Computed values

formula & space group & case & theory & remark & result \\
\hline
amorphous SiOCN with 11 at.% H (Si$_{40}$O$_{40}$N$_{18}$C$_{10}$H$_{14}$ model) & - & one NO molecule, deepest energy well in a single cell, centered 3.13 Å from the closest atom of the undisturbed matrix, with a closest contact of 2.80 Å between N and H & r²SCAN on r²SCAN+rVV10 geometries & not checked against measurements; the glass is a bond-switching model; the search can miss sites where the gas takes an electron or reacts & solution energy (from the free gas, negative if bound) -0.17 eV \\
Si$_{30}$C$_{10}$O$_{55}$H$_{30}$ model of organosilicate glass (SiCOH) with a methyl-to-silicon ratio of 1:3 & - & one CO molecule, deepest energy well in a single cell, centered 2.81 Å from the closest atom of the undisturbed matrix, with a closest contact of 2.87 Å between C and H & r²SCAN+rVV10 & not checked against measurements; the glass is a bond-switching model & solution energy (from the free gas, negative if bound) -0.26 eV; zero-point correction to the solution energy 0.02 eV \\
Nb & Im-3m & W on Nb's site & PBEsol on r²SCAN geometries & not checked against measurements & solution energy (against bulk W) -0.07 eV \\
an extra Sb atom in amorphous Si2N2O & - & charge +2, Fermi level at mid-gap, mean over cells' lowest sites & r²SCAN+rVV10 on r²SCAN geometries & not checked against measurements; a learned potential made the glass; the guest binds to a flaw of the glass in some cells & solution energy (against bulk Sb) 3.83 eV; solution energy (against a free Sb atom) 1.04 eV \\
densified a-SiO$_{2}$ & - & one He atom, deepest energy well in a single cell, centered 2.64 Å from the closest atom of the undisturbed matrix, with a closest contact of 2.68 Å between He and O & r²SCAN+rVV10 & not checked against measurements; the glass is a bond-switching model & solution energy (from the free gas, negative if bound) 0.00 eV; zero-point correction to the solution energy 0.03 eV \\
Zn interstitial in a-Ta$_{2}$O$_{5}$ & - & net charge +2, Fermi energy at midgap, cell average over ground-state sites & PBEsol on r²SCAN geometries & not checked against measurements; a learned potential made the glass & solution energy (against bulk Zn) -1.47 eV; solution energy (against a free Zn atom) -3.05 eV \\
purple gold (AuAl$_{2}$) & Fm$\bar{3}$m & F interstitial (F$_\text{i}$), minimum-energy position, for HF decomposing to dissolved F and free H$_{2}$ & r²SCAN+rVV10 on rescaled r²SCAN geometries & not checked against measurements & solution energy (without zero-point energy) 0.80 eV; solution energy (with zero-point energy from r2SCAN) 0.74 eV \\
molybdenum (Mo) & Im$\bar{3}$m & substitutional Na (NaMo) & r²SCAN & not checked against measurements & solution energy (against bulk Na) 3.27 eV \\
W & Pm-3n & interstitial Cu & RPBE on r²SCAN geometries & not checked against measurements & solution energy (against bulk Cu) 5.79 eV \\
pentatitanium trisilicide (Ti$_{5}$Si$_{3}$) & P6$_{3}$/mcm & Zn substituting for Si (ZnSi), rich conditions defined by equilibrium with the elemental solids or by vacancy formation energies falling to zero, other intermetallic or compound phases disregarded & optB86b-vdW on r²SCAN geometries & not checked against measurements & solution energy (Ti-rich, Zn from bulk Zn) -0.24 eV; solution energy (Si-rich, Zn from bulk Zn) 1.82 eV \\
amorphous-phase Al$_{2}$SiO$_{5}$ & - & one H2 molecule, deepest energy well in a single cell, centered 2.68 Å from the closest atom of the undisturbed matrix, with a closest contact of 2.50 Å between H and O & rev-vdW-DF2 on r²SCAN+rVV10 geometries & not checked against measurements; a learned potential made the glass & solution energy (from the free gas, negative if bound) -0.10 eV \\
Co interstitial in a-HfO$_{2}$ & - & q = 0, ensemble mean over amorphous models, lowest-energy site in each & HSE06 on r²SCAN geometries & not checked against measurements; a learned potential made the glass; the glass settled further in some cells & solution energy (against a free Co atom) -1.38 eV \\
cobalt aluminide (CoAl) & Pm$\bar{3}$m & bound S–vacancy pair, with the vacancy on the Al site,, S adjacent to 8 Co and 6 Al, including the cost of creating the vacancy, H$_{2}$S as S source with H$_{2}$ as by-product, elemental reservoir for the removed Al & RPBE on rescaled r²SCAN geometries & not checked against measurements; run without spin, though r2SCAN would give the crystal moments & solution energy (without zero-point energy) 3.28 eV; solution energy (with zero-point energy from r2SCAN) 3.19 eV \\
interstitial Sr atom in organosilicate glass (SiCOH) with 25% CH$_{2}$ bridges & - & net charge +2, Fermi energy at midgap, cell average over ground-state sites & PBEsol on r²SCAN geometries & not checked against measurements; the glass is a bond-switching model & solution energy (against bulk Sr) -0.98 eV; solution energy (against a free Sr atom) -2.79 eV \\
Zn interstitial in carbon-doped oxide (SiCOH) with CH3:Si = 2:3 & - & net charge +2, Fermi energy at midgap, cell average over ground-state sites & r²SCAN & not checked against measurements; the glass is a bond-switching model & solution energy (against bulk Zn) 3.56 eV; solution energy (against a free Zn atom) 2.09 eV \\
an extra Ge atom in amorphous TaN & - & relaxed from the largest voids, mean over sites & r²SCAN & not checked against measurements; a learned potential made the glass; the glass settled further at some sites & solution energy (against bulk Ge) 1.39 eV \\
TaC & Fm-3m & interstitial O, most stable site, O next to 1 C, O taken from H2O with release of H2 & PBEsol on rescaled r²SCAN geometries & not checked against measurements & solution energy (without zero-point energy) 4.78 eV; solution energy (with zero-point energy from r2SCAN) 4.60 eV \\
non-crystalline SiO$_{2}$ with 1 mol of OH per 6 mol of Si (simulation cell Si$_{36}$O$_{75}$H$_{6}$) & - & one H2O molecule, deepest energy well in a single cell, centered 1.99 Å from the closest atom of the undisturbed matrix, with a closest contact of 1.74 Å between O and H & PBE0-D3(BJ) on r²SCAN+rVV10 geometries & not checked against measurements; the glass is a bond-switching model & solution energy (from the free gas, negative if bound) -0.69 eV \\
iridium monosilicide (IrSi) & Pnma & O interstitial (O$_\text{i}$), minimum-energy position, for H$_{2}$O decomposing to dissolved O and free H$_{2}$ & RPBE on rescaled r²SCAN geometries & not checked against measurements & solution energy (without zero-point energy) 2.88 eV; solution energy (with zero-point energy from r2SCAN) 2.69 eV \\
tantalum disilicide (TaSi$_{2}$) & P6$_{2}$22 & Li substituting for Si (LiSi), rich conditions defined by equilibrium with the elemental solids or by vacancy formation energies falling to zero, other intermetallic or compound phases disregarded & RPBE on r²SCAN geometries & not checked against measurements & solution energy (Ta-rich, Li from bulk Li) 0.07 eV; solution energy (Si-rich, Li from bulk Li) 0.74 eV \\
iridium (Ir) & Fm$\bar{3}$m & I–vacancy complex, I adjacent to 12 Ir, relative to the vacancy-free host and I2 gas & r²SCAN & not checked against measurements & solution energy (without zero-point energy) 4.85 eV; solution energy (with zero-point energy) 4.86 eV \\
an extra Cu atom in amorphous Sc2O3 & - & charge +2, Fermi level at mid-gap, mean over cells' lowest sites & r²SCAN & not checked against measurements; a learned potential made the glass & solution energy (against bulk Cu) 1.51 eV; solution energy (against a free Cu atom) -2.39 eV \\
copper dialuminide (CuAl$_{2}$) & I4/mcm & bound N–vacancy pair, with the vacancy on the Cu site,, N coordinated by 4 Al, vacancy formation energy included, N referenced to N$_{2}$ gas and removed Cu to elemental Cu & r²SCAN & not checked against measurements & solution energy (without zero-point energy) -0.55 eV; solution energy (with zero-point energy) -0.52 eV \\
B- and P-doped silica glass with B:P:Si = 3:2:14 (simulated as Si$_{28}$B$_{6}$P$_{4}$O$_{75}$) & - & one HF molecule, deepest energy well in a single cell, centered 2.08 Å from the closest atom of the undisturbed matrix, with a closest contact of 1.31 Å between H and O & r²SCAN on r²SCAN+rVV10 geometries & not checked against measurements; the glass is a bond-switching model; for the intact gas, which may also react with the glass & solution energy (from the free gas, negative if bound) -0.61 eV \\